MgCu2Zn4 (R-3m), (0001) surface, 18.5 Å film by r2SCAN+D3(BJ)-ATM → surface energy 1.4 J m⁻²